Within ωB97M(2)//PBE0-D3(BJ), the gas-phase reaction Bi(NiPr2)3 → BiH(NiPr2)2 + iPrN=CMe2 (remark: not checked against measurements) is found to have a reaction enthalpy at 298 K of 54.8 kJ/mol.
the gas-phase reaction RuCp(dmpd) + H2 → RuCpH + Hdmpd (dmpd: 2,4-dimethylpentadienyl) was studied in PBE0-D3(BJ) (remark: not checked against measurements), where its reaction enthalpy at 298 K equals 274.9 kJ/mol and its reaction entropy at 298 K and 1 bar equals 106 J/(mol K).
Within ωB97M-V//PBE0-D3(BJ), the gas-phase reaction Te(OEt)2 → TeH(OEt) + MeCHO (remark: not checked against measurements) is found to have a reaction enthalpy at 298 K of 46.9 kJ/mol, a Gibbs energy of reaction at 298 K and 1 bar of -10 kJ/mol, a Gibbs energy of reaction at 500 K and 1 bar of -51 kJ/mol and a Gibbs energy of reaction at 700 K and 1 bar of -91 kJ/mol.
Within PBE0-D3(BJ)//ωB97X-D3(BJ), the homogeneous gas-phase protolytic reaction between TaBr₅ and HI producing TaBr₄I and HBr (remark: the same calculation in ωB97M-V missed its lab check on transition metals' reaction enthalpies) is found to have a reaction enthalpy at 298 K of 8.9 kJ/mol.
Within r2SCAN-D4//ωB97X-D3(BJ), the gas-phase ligand-exchange reaction WF₆ + BCl₃ → WClF₅ + BCl₂F (remark: not checked against measurements) is found to have a reaction enthalpy at 298 K of -22.7 kJ/mol.
Within PBE0-D3(BJ)//ωB97X-D3(BJ), the gas-phase ligand-exchange reaction MoO₂Cl₂ + Si₂H₆ → MoH(O)₂Cl + SiH₃SiH₂Cl (remark: not checked against measurements) is found to have a reaction enthalpy at 298 K of 45.3 kJ/mol.
the gas-phase reaction CH3C(CH2)NC(CH3)NCCH2 → CH3C(CH2)NCCH2 + CH2CNH was studied in ωB97M(2)//PBE0-D3(BJ) (remark: not checked against measurements), where its reaction enthalpy at 298 K equals 125.7 kJ/mol.
Within ωB97M-V//ωB97X-D3(BJ), the gas-phase reaction SiCl3(CH2CH2CH3) + cyclo[OSiH2OSiH2] → SiCl2(CH2CH2CH3)(OSiH2OSiH2Cl) (second reactant: a molecular model of a siloxane ring of two Si; surface modeled: silica) (remark: not checked against measurements) is found to have a reaction enthalpy at 298 K of -157.4 kJ/mol, a Gibbs energy of reaction at 100 °C and 1 bar of -100.9 kJ/mol, a Gibbs energy of reaction at 200 °C and 1 bar of -83.9 kJ/mol, a Gibbs energy of reaction at 300 °C and 1 bar of -66.8 kJ/mol and a Gibbs energy of reaction at 400 °C and 1 bar of -49.5 kJ/mol.
Within ωB97M-V//ωB97X-D3(BJ), the gas-phase abstraction Ru(chd)(CO)3 + Cl → Ru(cyclo[CH2CHCHCHCHCH])(CO)3 + HCl (chd: 1,3-cyclohexadiene) (remark: this method missed its lab check on transition metals' reaction enthalpies) is found to have a reaction enthalpy at 298 K of -66.2 kJ/mol, a Gibbs energy of reaction at 100 °C and 1 bar of -82.3 kJ/mol, a Gibbs energy of reaction at 200 °C and 1 bar of -86.7 kJ/mol, a Gibbs energy of reaction at 300 °C and 1 bar of -91.1 kJ/mol and a Gibbs energy of reaction at 400 °C and 1 bar of -95.5 kJ/mol.
the gas-phase reaction Al(dmap)I2 → Al(dmap)I + I (dmap: 1-dimethylamino-2-propoxide) was studied in r2SCAN-D4//PBE0-D3(BJ) (remark: not checked against measurements), where its reaction enthalpy at 298 K equals 351.9 kJ/mol.
the gas-phase reaction Al(N(CH3)2)Br2 → Al(CH3NCH2)Br2 + H was studied in r2SCAN+rVV10//PBE0-D3(BJ) (remark: not checked against measurements), where its reaction enthalpy at 298 K equals 363.9 kJ/mol.
Within ωB97M-V//ωB97X-D3(BJ), the gas-phase ligand-exchange reaction Al(CH₃)₂Cl + Al(C₂H₅)₃ → Al(C₂H₅)(CH₃)Cl + Al(C₂H₅)₂(CH₃) (remark: not checked against measurements) is found to have a reaction enthalpy at 298 K of -1.0 kJ/mol, a Gibbs energy of reaction at 100 °C and 1 bar of -5.4 kJ/mol, a Gibbs energy of reaction at 200 °C and 1 bar of -6.7 kJ/mol, a Gibbs energy of reaction at 300 °C and 1 bar of -8.1 kJ/mol and a Gibbs energy of reaction at 400 °C and 1 bar of -9.4 kJ/mol.
Within r2SCAN-D4//PBE0-D3(BJ), the gas-phase reaction TaCl4(NHiPr) → TaHCl4 + HN=CMe2 (remark: not checked against measurements) is found to have a reaction enthalpy at 298 K of 194.4 kJ/mol.
Within PBE0-D3(BJ)//ωB97X-D3(BJ), the gas-phase ligand exchange Al(CH3CH(CH3)O)(CH3)2 + SiH3N(CH3)2 → Al(CH3CH(CH3)O)(N(CH3)2)(CH3) + SiH3CH3 (remark: not checked against measurements) is found to have a reaction enthalpy at 298 K of -39.9 kJ/mol.
Within PBE0-D3(BJ)//ωB97X-D3(BJ), the gas-phase ligand exchange MoCp(CO)2(NO) + AlCl3 → MoCl(CO)2(NO) + AlCpCl2 (remark: not checked against measurements) is found to have a reaction enthalpy at 298 K of 142.7 kJ/mol.
the gas-phase reaction Ti(NEt2)4 + SiH4 → TiH(NEt2)3 + SiH3(NEt2) was studied in r2SCAN-D4//PBE0-D3(BJ) (remark: not checked against measurements), where its reaction enthalpy at 298 K equals 53.1 kJ/mol.